First-principles data

Within DD-r2SCAN, C on Si's site next to F on O's site in alpha-quartz SiO2 (P3221) (net spin 0 μB at charge +1 and 1 μB at charge 0, in a metastable form at charge 0) (remark: such values missed their lab check) is found to have a relaxation energy (charge +1, from the geometry of charge 0) of 2.78 eV, a Huang Rhys factor (charge +1, from the geometry of charge 0) of 50, an effective phonon energy (charge +1, along the +1/0 configuration coordinate) of 52 meV, a relaxation energy (charge 0, from the geometry of charge +1) of 2.19 eV, a Huang Rhys factor (charge 0, from the geometry of charge +1) of 35 and an effective phonon energy (charge 0, along the +1/0 configuration coordinate) of 57 meV. Mg on Si's site next to Si on C's site in 4H-SiC (P63mc) (on the quasi-cubic site of C and the quasi-cubic site of Si, net spin 2 μB at charge +2 and 1 μB at charge +1, in a metastable form at charge +1) was studied in DD-r2SCAN (remark: one charge is never the lowest (negative U); it has rearranged away from the named sites; such values missed their lab check), where its relaxation energy (charge +2, from the geometry of charge +1) equals 0.38 eV, its Huang Rhys factor (charge +2, from the geometry of charge +1) equals 6.9, its effective phonon energy (charge +2, along the +2/+1 configuration coordinate) equals 48 meV, its relaxation energy (charge +1, from the geometry of charge +2) equals 0.36 eV, its Huang Rhys factor (charge +1, from the geometry of charge +2) equals 6.5 and its effective phonon energy (charge +1, along the +2/+1 configuration coordinate) equals 47 meV.